DFT results

DFT-r2SCAN gives RhBe4Ge (space group F-43m, cubic) a formation energy from the elements of -0.25 eV/atom. DFT-r2SCAN predicts that Na3TbCl6 (space group R-3, rhombohedral) has a formation energy from the elements of -2.32 eV/atom. DFT-r2SCAN predicts that Hf2Ga (space group I4/mcm, tetragonal) has a formation energy from the elements of -0.47 eV/atom. r²SCAN+rVV10 predicts that ZrTeS2 (space group P21/m) has a formation energy from the elements of -1.28 eV/atom. DFT-r2SCAN predicts that MgPd3H (space group Pm-3m, cubic) has a formation energy from the elements of -0.45 eV/atom. r²SCAN+rVV10 gives NaScS2 (space group R-3m, rhombohedral) a formation energy from the elements of -2.03 eV/atom. DFT-r2SCAN predicts that NaCd(SCN)3 (space group P63/m, hexagonal) has a formation energy from the elements of -0.04 eV/atom. DFT-r2SCAN gives Cu2PtGe (space group P4/mmm, tetragonal) a formation energy from the elements of -0.12 eV/atom. r²SCAN+U predicts that AgMnIO6 (space group P312) has a formation energy from the elements of -0.85 eV/atom. r²SCAN+rVV10 gives RbSmTe2 (space group R-3m) a formation energy from the elements of -1.66 eV/atom. DFT-HSE06 gives actinium nitride (AcN) (space group P63mc, hexagonal) a formation energy from the elements of -1.12 eV/atom. DFT-HSE06 gives anatase TiO2 (space group I41/amd) a formation energy from the elements of -3.21 eV/atom. In the lab, it shows a formation enthalpy of -939.7 kJ/mol (anatase, 298 K). r²SCAN+rVV10 predicts that HgMoO4 (space group C2/c) has a formation energy from the elements of -1.61 eV/atom. r²SCAN+D4 predicts that Al2ZrTe4Cl2 (space group P-3m1) has a formation energy from the elements of -1.08 eV/atom. DFT-r2SCAN gives CaAu2BeGa (space group P4/nmm, tetragonal) a formation energy from the elements of -0.48 eV/atom. DFT-r2SCAN predicts that Li5PaO5 (space group C2/m, monoclinic) has a formation energy from the elements of -2.63 eV/atom.